Calculated properties

α-cristobalite SiO2 (101) with silanol number α_OH = 4.9 nm⁻² (single silanols), O atom (in a molecule with no bond to the surface; bonded to H and Si; accepting 2 H bonds from O, donating an H bond to O) of intact adsorbed SiMe3(OH), adsorbed at an areal density of 0.61/nm² by PBEsol ΔSCF on r²SCAN+rVV10 geometries (remark: its lab check passed, but had no case like this) => core-level O 1s binding energy (from the vacuum level of the adsorbate-free surface, calibrated to one measured line) 538.06 eV, core-level O 1s binding-energy shift (relative to the substrate's own line) 0.12 eV
bare wurtzite ZnO(10-10), O atom (bonded to H and C, and to Zn of the surface; donating an H bond to O) of intact adsorbed MeOH, coverage 0.75 per nm² by r²SCAN ΔSCF on r²SCAN+rVV10 geometries => core-level O 1s binding energy (from the vacuum level of the adsorbate-free surface, calibrated to one measured line) 538.07 eV, core-level O 1s binding-energy shift (relative to the substrate's own line) 2.61 eV, initial-state part of the O 1s shift (relative to the substrate's own line) 1.02 eV, final-state (screening) part of the O 1s shift (relative to the substrate's own line) 1.59 eV
clean Ge(100)-p(2×2) with buckled dimers, O atom (bonded to C and Si, and to Ge of the surface) of intact adsorbed SiMe3(OMe), adsorbed at an areal density of 0.78/nm² by HSE06 ΔSCF on r²SCAN+rVV10 geometries (remark: its lab check passed, but had no case like this) => core-level O 1s binding energy (from the vacuum level of the adsorbate-free surface, calibrated to one measured line) 537.87 eV
unfunctionalized (0001) face of hexagonal La2O3, surface O atom (bonded to 3 La, and to C of the adsorbate; 0.4 Å above the adsorbate-free surface's top heavy atom) beside intact adsorbed acetylacetone (enol), adsorbed at an areal density of 0.83/nm² by PBEsol ΔSCF on r²SCAN+rVV10 geometries (remark: its lab check passed, but had no case like this; at best metastable, as a reacted form is lower; a little less sure, as it converged slowly) => core-level O 1s binding energy (from the vacuum level of the adsorbate-free surface, calibrated to one measured line) 535.33 eV